Calculated properties

1. Ag2CdCl4 (I-42m): r²SCAN+rVV10 me* (DOS) 0.36 m_e, effective DOS Nc (T = 300 K) 5.5e+18 cm^-3, energy separation to the next conduction band 3.21 eV, effective mass (holes) 2.8 m_e, mdh* 4.1 m_e, hole effective density of states (Nv) at room temperature 2.1e+20 cm^-3
2. UHCl6 (P-1): r²SCAN+rVV10 me* (DOS) 11 m_e, effective DOS Nc (T = 300 K) 9.4e+20 cm^-3, splitting between the lowest CB and the next like-spin CB 0.09 eV, ΔE from CBM to opposite-spin CBM 0.34 eV, mdh* 28 m_e, hole effective density of states (Nv) at room temperature 3.8e+21 cm^-3
3. CoMgY2O6 (R-3): r²SCAN+U me* (DOS) 7.9 m_e, effective DOS Nc (T = 300 K) 5.6e+20 cm^-3, splitting between the lowest CB and the next like-spin CB 0.53 eV, effective mass (holes) 1.5 m_e, mdh* 1.9 m_e, hole effective density of states (Nv) at room temperature 6.5e+19 cm^-3
4. YSb3Se6 (P2_1/m): r²SCAN+rVV10 me* (DOS) 0.60 m_e, effective DOS Nc (T = 300 K) 1.2e+19 cm^-3, energy separation to the next conduction band 0.42 eV, effective mass (holes) 1.1 m_e, mdh* 1.7 m_e, hole effective density of states (Nv) at room temperature 5.5e+19 cm^-3
5. KCaAl2F9 (C2221): r2SCAN meta-GGA me* (DOS) 0.57 m_e, effective DOS Nc (T = 300 K) 1.1e+19 cm^-3, energy separation to the next conduction band 0.06 eV, mdh* 20 m_e, hole effective density of states (Nv) at room temperature 2.2e+21 cm^-3, ΔE(VB1–VB2) 0.00 eV
6. KC2O2N5 (P-1): r2SCAN meta-GGA me* (DOS) 11 m_e, effective DOS Nc (T = 300 K) 9.2e+20 cm^-3, energy separation to the next conduction band 0.01 eV, effective mass (holes) 27 m_e, mdh* 15 m_e, hole effective density of states (Nv) at room temperature 1.5e+21 cm^-3
7. WBeZn2N4 (Pmn2_1): r2SCAN meta-GGA me* (DOS) 6.0 m_e, effective DOS Nc (T = 300 K) 3.7e+20 cm^-3, energy separation to the next conduction band 0.00 eV, effective mass (holes) 1.1 m_e, mdh* 2.8 m_e, hole effective density of states (Nv) at room temperature 1.2e+20 cm^-3
8. LuTlTe2 (R-3m): r²SCAN+rVV10 me* (DOS) 2.3 m_e, effective DOS Nc (T = 300 K) 8.6e+19 cm^-3, energy separation to the next conduction band 0.28 eV, effective mass (holes) 0.22 m_e, mdh* 0.22 m_e, hole effective density of states (Nv) at room temperature 2.6e+18 cm^-3